Ca5Au4Bi (space group P4/mmm) by r²SCAN -> formation energy -0.82 eV/atom
RbKSiSe2S (space group C2/m) by r2SCAN+rVV10 -> formation energy -1.20 eV/atom
Y4Fe3IrSi4 (space group P-4m2) by r²SCAN -> formation energy -0.67 eV/atom
RhAuSb6 (space group C2/m) by r2SCAN+rVV10 -> formation energy -0.16 eV/atom
MgPdPt2 (space group P4/mmm) by r²SCAN -> formation energy -0.57 eV/atom
Ca4ScNb3N8 (space group R-3m) by r²SCAN -> formation energy -1.49 eV/atom
SrAu3Si (space group I4mm) by r²SCAN -> formation energy -0.59 eV/atom
IrPt2B2 (space group C2/m) by r²SCAN -> formation energy -0.20 eV/atom
hexagonal GdPdAl by r²SCAN -> formation energy -0.85 eV/atom
Y2CuAs (space group Amm2) by r²SCAN -> formation energy -0.94 eV/atom
La2Np2O7 (space group Fd-3m) by r²SCAN -> formation energy -3.66 eV/atom
MnAgAu2 (space group P4/mmm) by r²SCAN -> formation energy -0.20 eV/atom
AuGe4Te5 (space group I4/mmm) by r2SCAN+rVV10 -> formation energy -0.01 eV/atom
TiAuZn (space group P-62m) by r²SCAN -> formation energy -0.39 eV/atom
CdMnCr4S8 (space group F-43m) by r²SCAN -> formation energy -1.06 eV/atom
CaY2S3 (space group Immm) by r²SCAN -> formation energy -2.31 eV/atom
CoNi2Pt (space group Cm) by r²SCAN -> formation energy -0.05 eV/atom
Y3Rh2Sn3 (space group Cmcm) by r²SCAN -> formation energy -0.92 eV/atom
Y5Sc4 (space group I4/mmm) by r²SCAN -> formation energy 0.10 eV/atom
Cs3Pb2F7 (space group I4/mmm) by r²SCAN -> formation energy -2.72 eV/atom
AcCoH6 (space group R-3m) by r²SCAN -> formation energy -0.49 eV/atom
LaNiZn2Ga (space group Imm2) by r²SCAN -> formation energy -0.42 eV/atom
K3IrO4 (space group I4/mmm) by r²SCAN -> formation energy -1.39 eV/atom
Pb2InGaS5 (space group Cmc21) by r²SCAN -> formation energy -0.75 eV/atom